- PtS2 (P-3m1), sheet, 5 layers: DFT-LDA VBM depth below vacuum 5.43 eV
- monoclinic Cd$_4$HgS$_5$ (Cm): HSE06 hybrid DFT calculated largest E$_g$ near the Fermi energy 1.481 eV, calculated energy separation between the highest filled and lowest empty states 1.481 eV
- monoclinic ZrW$_3$Te$_8$ (Pm): r2SCAN+SOC (remark: doubtful: it includes the strain energy of another functional's geometry) E$_{form}$ -0.22 eV atom⁻¹
- trigonal InGaNSb (P3m1): DFT (PBEsol) unit-cell parameter a 3.875 Å, cell parameter along the c axis 6.588 Å, density ρ 6.208 g/cm³, average nearest-neighbor distance 2.183 Å, minimum nearest-neighbour distance 1.933 Å
- trigonal HfTi$_2$N$_3$ (P$\bar{3}$m1), (10$\bar{1}$0) surface, 5.4 Å film: DFT (PBE) work function Φ 4.12 eV
- rhombohedral graphite (C), substitutional boron ($\mathrm{B_{C}}$), 1 in 32: rev-vdW-DF2 substitution energy 1.03 eV
- tetragonal Pb$_2$SSe (P4/nmm), neutral vacancy on the sulfur sublattice ($\mathrm{V_{S}}$), 32-atom cell, from the pure elements: r2SCAN meta-GGA (remark: doubtful: it includes the strain energy of another functional's geometry) E$_f$ 2.57 eV
- LaCu2 (P6/mmm), (11-20) surface, 4.3 Å film: DFT (PBEsol) mean density of states in a window of roughly ±0.2 eV centred on E$_F$ 1.013 states/eV per atom